First-principles data

MgPbCdZnTe4 in No. 10 | DFT (r2SCAN) (remark: without LO-TO splitting) | highest phonon wavenumber at q = 0 (without LO–TO splitting) 262 cm⁻¹
HgMg3Te4 in Amm2 | LDA+SOC (remark: without LO-TO splitting) | highest phonon wavenumber at q = 0 (without LO–TO splitting) 283 cm⁻¹
Zr3Sn in No. 194 | SevenNet-l3i5 (machine-learned potential) (remark: without LO-TO splitting) | highest phonon wavenumber at q = 0 (without LO–TO splitting) 164 cm⁻¹
TlCdInI2Br4 in C2 | r²SCAN+D3(BJ)-ATM (remark: without LO-TO splitting) | highest phonon wavenumber at q = 0 (without LO–TO splitting) 176 cm⁻¹
CaMgSbCl in R-3m | HSE06+D3 (remark: without LO-TO splitting) | highest phonon wavenumber at q = 0 (without LO–TO splitting) 270 cm⁻¹
Cu3Sc3SiSe8 in No. 81, -3.6% (001) biaxial strain, out-of-plane dimension fixed | DFT-PBEsol (remark: without LO-TO splitting) | highest phonon wavenumber at q = 0 (without LO–TO splitting) 421 cm⁻¹
Ca4La2AlInO2 in I4/mmm | MACE-MPA-0 (machine-learned potential) (remark: without LO-TO splitting) | highest phonon wavenumber at q = 0 (without LO–TO splitting) 267 cm⁻¹
LaScC in No. 59 | PET-OMat-S (machine-learned potential) (remark: without LO-TO splitting) | highest phonon wavenumber at q = 0 (without LO–TO splitting) 431 cm⁻¹
Zr2PtS6 in No. 164, under uniaxial strain of +1% in the [1-100] direction | rVV10 (remark: without LO-TO splitting) | highest phonon wavenumber at q = 0 (without LO–TO splitting) 335 cm⁻¹
Nb3Sc2Zn in No. 123 | DFT (r2SCAN) (remark: without LO-TO splitting) | highest phonon wavenumber at q = 0 (without LO–TO splitting) 216 cm⁻¹
Mg3Zn2S5 in I-4m2 | DFT-PBEsol (remark: without LO-TO splitting) | highest phonon wavenumber at q = 0 (without LO–TO splitting) 420 cm⁻¹
SbBr3 (antimony tribromide) in No. 2, under 1 GPa | SevenNet-l3i5+D3(BJ) (machine-learned potential) (remark: without LO-TO splitting) | highest phonon wavenumber at q = 0 (without LO–TO splitting) 179 cm⁻¹
CsTlIn2I4 in No. 10 | DFT (r2SCAN) (remark: without LO-TO splitting) | highest phonon wavenumber at q = 0 (without LO–TO splitting) 77 cm⁻¹
FrAu3S2 in No. 164 | PET-MAD-S 1.6 (machine-learned potential) (remark: without LO-TO splitting) | highest phonon wavenumber at q = 0 (without LO–TO splitting) 330 cm⁻¹
Hg4MgSeTe4 in No. 160 | DFT-PBEsol (remark: without LO-TO splitting) | highest phonon wavenumber at q = 0 (without LO–TO splitting) 254 cm⁻¹
Cu2Se (copper(I) selenide) in No. 12, at the lattice parameters of Cu2Te | r²SCAN+D3(BJ) (remark: without LO-TO splitting) | highest phonon wavenumber at q = 0 (without LO–TO splitting) 208 cm⁻¹